[r²SCAN+U+rVV10] NaWBr6 [C2/c]: hole band mass in a direction inclined at 2° to [001] = 2.2 mₑ, hole effective mass along b = 3.0 mₑ, hole mass 2° off the bc-plane normal = 15 mₑ